GGA-PBEsol run on orthorhombic Ru-Co-Ni compound Ru₄CoNi₃ [Imm2], under 20 GPa finished: density of states within about 0.2 eV of the Fermi level = 1.091 states/eV per atom, spin polarisation near the Fermi level = -5.61 %, largest spin moment on one atom = 0.788 μB
r2SCAN+rVV10 run on trigonal CaB₂F₈ [P-3m1], -0.8% biaxial strain parallel to (0001) (remark: doubtful) finished: hole mass (harmonic mean over directions) = 6.825 m_e
GGA-PBEsol run on tetragonal zirconium titanium oxide (ZrTiO₄) [I4₁md], under 6 GPa finished: change in volume = -2.651 %
PET-OMAD-S (machine-learned potential) run on NaZnSeH [R-3m] finished: elastic constant C44 = 17.60 GPa, Poisson's ratio (Hill average) = 0.262, longitudinal speed of sound in a polycrystal = 3.917 km/s, transverse speed of sound in a polycrystal = 2.225 km/s, elastic Debye temperature = 280.6 K
HSE run on Li2MgSiS2Te2 [C2] finished: energy of formation = -0.98 eV per atom
SOGGA run on trigonal Cd₄Zn₂S₃Te₃ [P3m1] finished: elastic constant C44 = 14.11 GPa, Poisson's ratio (Hill average) = 0.354, longitudinal speed of sound in a polycrystal = 3.787 km/s, transverse speed of sound in a polycrystal = 1.801 km/s, elastic Debye temperature = 201.2 K
HSE06+D3(BJ) run on monoclinic ScOBr [C2/m] finished: mean electron mass = 2.04 electron masses
r²SCAN run on monoclinic hafnium gallium sulfide (Hf₄Ga₂S) [C2/m] finished: energy of formation = -0.81 eV per atom
LDA run on FeCu2Ga [Fm-3m], at 6 GPa finished: volume = 11.2 Å³ per atom
RPA@r2SCAN run on V2GaC [R-3m] finished: energy of formation = -0.48 eV per atom
HSE run on orthorhombic La-Ni-Pt-Ga compound LaNi₃PtGa₆ [Amm2] finished: computed band gap = 0.00 eV
PET-OMat-S (machine-learned potential) run on CsCl-type CoGa, -1.5% biaxial strain parallel to (111) finished: energy relative to the unstrained cell = 5.878 meV/atom, mean in-plane stress, positive in tension = -5.334 GPa
HSE run on tetragonal BaGe₂As₂ [P4₂mc], shear strain of +3% between the [001] and [100] directions finished: computed smallest direct gap = 0.965 eV, energy relative to the unstrained cell = 2.418 meV/atom, shear stress = 0.965 GPa
GGA-PBEsol run on Lu2Pt2In [P4/mbm], on the lattice of Y2Pt2In finished: bulk modulus = 94 GPa
HSE06+D3(BJ) run on C2H2N6O4 [P21/c], at 4 GPa (remark: without LO-TO splitting) finished: top optical phonon = 3243 cm⁻¹
GGA-PBEsol run on orthorhombic tantalum iron boride (TaFeB₂) [Pnma], lattice parameters set to MoFeB₂ values finished: density of states within about 0.4 eV of the Fermi level = 0.580 states/eV per atom
GGA-PBEsol run on tetragonal Zr-V-W compound Zr₂VW₃ [P4/mmm] finished: elastic constant C33 = 257.0 GPa, elastic constant C44 = 37.48 GPa, Poisson's ratio (Hill average) = 0.405, longitudinal speed of sound in a polycrystal = 4.341 km/s, transverse speed of sound in a polycrystal = 1.737 km/s, elastic Debye temperature = 228.5 K
PET-OMat-S (machine-learned potential) run on WRh4Al3 [I4/mmm] finished: volume = 14.2 Å³ per atom
HSE06+D3 run on tetragonal Ag₄SeF₂ [I4/mmm] finished: density = 6.094 g/cm³, mean distance to the nearest neighbour = 2.238 Å, lattice constant a = 5.000 Å, lattice constant c = 11.96 Å, mean distance from the Se site to its 6 nearest neighbours = 2.486 Å
HSE run on monoclinic Pb₃Sb₂O₈ [C2/m], +3% (001) biaxial strain, out-of-plane dimension fixed finished: computed band gap = 3.10 eV
EV93 run on anti-ThCr2Si2-type Dy₂BiO₂ finished: density of states within about 0.2 eV of the Fermi level = 2.043 states/eV per atom, spin polarisation near the Fermi level = -94.30 %, largest spin moment on one atom = 4.717 μB
HSE run on tetragonal Ti-Rh compound Ti₂Rh [I4/mmm], under 2.5 GPa finished: computed band gap = 0.00 eV [experimental value: Ti2Rh (phase not stated) at ambient pressure: band gap = 0 eV (a metal, no gap)]
evGW0@r2SCAN run on monoclinic Ag₄Ge₂S₄TeSe [Cm], -1% biaxial strain parallel to (001) finished: computed smallest direct gap = 1.413 eV
mBEEF run on triclinic C₂H₄FNO [P-1] finished: computed band gap = 5.16 eV